First-principles data

| Compound | Symmetry | Theory | Result |
|---|---|---|---|
| YbCrTeO6 | P21212 | r²SCAN+U | current spin polarization along the optimal direction 0.0 %; maximum altermagnetic spin splitting 0.00 eV; mean altermagnetic spin-splitting energy ⟨ΔE⟩ 0.000 eV; stabilization energy of the best altermagnetic state over the best non-altermagnetic state 0.0 meV per magnetic atom |
| tetragonal Co4S5 | I-4 | DFT-r2SCAN | current spin polarization along the optimal direction 52 %; maximum altermagnetic spin splitting 0.29 eV; mean altermagnetic spin-splitting energy ⟨ΔE⟩ 0.082 eV; stabilization energy of the best altermagnetic state over the best non-altermagnetic state 18.2 meV per magnetic atom |
| FeO | P21/c | r²SCAN+U | current spin polarization along the optimal direction 0.0 %; maximum altermagnetic spin splitting 0.00 eV; mean altermagnetic spin-splitting energy ⟨ΔE⟩ 0.000 eV; stabilization energy of the best altermagnetic state over the best non-altermagnetic state -18.4 meV per magnetic atom |
| KMnHO | Cmce | r²SCAN+rVV10 | current spin polarization along the optimal direction 0.0 %; maximum altermagnetic spin splitting 0.00 eV; mean altermagnetic spin-splitting energy ⟨ΔE⟩ 0.000 eV; stabilization energy of the best altermagnetic state over the best non-altermagnetic state -132.6 meV per magnetic atom |
| TiF2 | Fm-3m | r²SCAN+U | current spin polarization along the optimal direction 0.0 %; maximum altermagnetic spin splitting 0.00 eV; mean altermagnetic spin-splitting energy ⟨ΔE⟩ 0.000 eV |
| orthorhombic Cu2FeSiS4 | Pmn21 | DFT-r2SCAN | current spin polarization along the optimal direction 0.0 %; maximum altermagnetic spin splitting 0.00 eV; mean altermagnetic spin-splitting energy ⟨ΔE⟩ 0.000 eV; stabilization energy of the best altermagnetic state over the best non-altermagnetic state -6.9 meV per magnetic atom |
| monoclinic MnVO4 | Cc | r²SCAN+U | current spin polarization along the optimal direction 0.0 %; maximum altermagnetic spin splitting 0.00 eV; mean altermagnetic spin-splitting energy ⟨ΔE⟩ 0.000 eV; stabilization energy of the best altermagnetic state over the best non-altermagnetic state -48.9 meV per magnetic atom |
| orthorhombic FeVO4 (iron(III) vanadate) | C2221 | r²SCAN+U | current spin polarization along the optimal direction 0.0 %; maximum altermagnetic spin splitting 0.00 eV; mean altermagnetic spin-splitting energy ⟨ΔE⟩ 0.000 eV; stabilization energy of the best altermagnetic state over the best non-altermagnetic state -2.5 meV per magnetic atom |